Simulation summary

Ta6Ru7 (R-3m), (10-11) surface, 13.1 Å film
functional: WC
density of states within about 0.2 eV of the Fermi level: 0.965 states/eV per atom

TiCo$_{3}$Al$_{2}$ (010) (Cmmm), 18.3 Å film
functional: r2SCAN
density of states within about 0.2 eV of the Fermi level: 0.442 states/eV per atom
spin polarisation near the Fermi level: 22.88 %
largest spin moment on one atom: 0.798 μB

MgAgBi (F-43m), (110) surface, 16.4 Å film
functional: r2SCAN
density of states within about 0.2 eV of the Fermi level: 0.158 states/eV per atom

PdAu$_{2}$Sn$_{2}$Sb$_{2}$ (110) (C2/m), 11.8 Å film
functional: r2SCAN
density of states within about 0.2 eV of the Fermi level: 0.351 states/eV per atom

Pd$_{2}$Se$_{3}$ (010) (Pbcn), 13.0 Å film
functional: HSEsol
density of states within about 0.2 eV of the Fermi level: 0.414 states/eV per atom

Mg$_{3}$Zn$_{2}$ (100) (Immm), 8.8 Å film
functional: PBEsol
remark: doubtful
density of states within about 0.2 eV of the Fermi level: 0.466 states/eV per atom

VPd$_{2}$Zn (110) (P4/mmm), 7.7 Å film
functional: LDA
remark: doubtful
density of states within about 0.2 eV of the Fermi level: 0.748 states/eV per atom
spin polarisation near the Fermi level: 17.53 %

WMoIrAg, (001) film, about 10 Å thick (on the ordered crystal's own axes), with Nb for the outermost Mo
functional: r2SCAN
density of states within about 0.2 eV of the Fermi level: 0.659 states/eV per atom

Cu2InSn (Pmmn), (100) surface, 8.1 Å film
functional: r2SCAN
remark: doubtful
density of states within about 0.2 eV of the Fermi level: 0.436 states/eV per atom

LaGeI (P$\bar{3}$m1), freestanding sheet, 1 layer
functional: SCAN+rVV10
remark: doubtful
density of states within about 0.2 eV of the Fermi level: 0.295 states/eV per atom

PtAg$_{8}$ (001) (I4/mmm), 6.0 Å film
functional: SOGGA
remark: doubtful
density of states within about 0.2 eV of the Fermi level: 0.352 states/eV per atom

Ta2Mo3 (P4/mmm), (101) surface, 12.5 Å film
functional: PBEsol
density of states within about 0.2 eV of the Fermi level: 0.832 states/eV per atom

PdGa$_{3}$ (100) (Cmcm), 5.1 Å film
functional: optB88-vdW
remark: doubtful
density of states within about 0.2 eV of the Fermi level: 0.412 states/eV per atom

HfMnIrRh (110) (F$\bar{4}$3m), 4.4 Å film
functional: LDA
density of states within about 0.2 eV of the Fermi level: 0.769 states/eV per atom
spin polarisation near the Fermi level: 12.53 %
largest spin moment on one atom: 3.658 μB

BaRuIrAs2, (100) film, about 8 Å thick
functional: HSEsol
density of states within about 0.2 eV of the Fermi level: 0.374 states/eV per atom

Ca$_{2}$LaIr (010) (Pnma), 9.6 Å film
functional: mBEEF
density of states within about 0.2 eV of the Fermi level: 0.898 states/eV per atom